{"formula": "YLuInSc3Pd6", "sg": "Imm2, No. 44", "xc": "optPBE-vdW", "atomic volume [Å^3/atom]": 19.2}